* Si$_{7}$C$_{4}$Ge$_{3}$ (R3m, rhombohedral): rev-vdW-DF2 formation energy 0.17 eV per atom
* Na$_{2}$LiCrF$_{6}$ (Fm$\bar{3}$m, cubic): PBE+U lattice parameter along the a axis 7.841 Å
* TiSiO4 (P2), +3% uniaxial strain along [001], other dimensions held: GGA-PBEsol mean nearest-neighbour distance 1.675 Å, d$_{min}$(O–first shell) 1.623 Å, d$_{max}$ from O to its first coordination shell 1.812 Å
* LaB$_{2}$ (P6/mmm, hexagonal), -1.5% biaxial strain parallel to (11$\bar{2}$0): GGA-PBEsol electronic DOS in a window of about ±0.2 eV centered on the Fermi energy 0.530 states/eV per atom, average Fermi velocity 5.537 10⁵ m/s, direction-averaged in-plane stress σ$_{ip}$ (positive for tension) -5.082 GPa
* WSTe (P-6m2): optB88-vdW (remark: doubtful: it includes the strain energy of another functional's geometry) formation energy -0.38 eV per atom
* InGa$_{3}$AlNAs$_{4}$ (Cm, monoclinic): GGA-PBEsol formation energy -0.27 eV per atom
* Ru$_{2}$CoNiSi$_{8}$ (C2/m, monoclinic), +1% biaxial strain parallel to (001): GGA-PBE lattice parameter along the a axis 14.21 Å, b 3.883 Å, unit cell dimension c 6.302 Å, density 5.300 g/cm³, mean nearest-neighbour distance 2.342 Å, d$_{min}$(Si–first shell) 2.213 Å
* Li$_{6}$CoBi$_{2}$ (P$\bar{6}$2m, hexagonal): DFT-LDA net magnetic moment μ 0.11 Bohr magnetons per atom